La₅Ge₂As (#140)
functional: r²SCAN
compression modulus: 45 GPa